Computed values

S substituting for one Al atom at a depth of 2.5 Å in Al/Sc-terminated Al<sub>3</sub>Sc(111) | BEEF-vdW on rescaled rev-vdW-DF2 geometries (remark: the same calculation in rev-vdW-DF2 missed its lab check on pure metals) | substitution energy of S for Al (S referenced to gas-phase H<sub>2</sub>S minus H<sub>2</sub>, Al to solid Al) -0.04 eV | segregation energy ΔE<sub>seg</sub> referenced to a like site 4.9 Å beneath the surface (negative values favour this site) -0.40 eV